With r2SCAN+rVV10, we obtain for a zero-bias junction of FE Hf0.5Zr0.5O2(001) (Pca2_1) with C-terminated TaC(111) on both sides (8 cation planes thick, ordered alloy, rock-salt TaC strained to fit the film, single domain, polarization counted from cubic fluorite, at the interface that the polarization points toward) (remark: not checked against measurements; an electrode reconstructed; an interface reacted; the film reconstructed here) a density of atomic contacts across the interface between film-side O and electrode-side C of 2.5 per nm², a shortest distance from a film oxygen atom to an electrode carbon atom of 1.37 Å, an average O(film)–C(electrode) bond length of 1.37 Å, a density of atomic contacts across the interface between film-side O and electrode-side Ta of 7.6 per nm², a shortest distance from a film oxygen atom to an electrode tantalum atom of 2.06 Å and an average O(film)–Ta(electrode) bond length of 2.09 Å.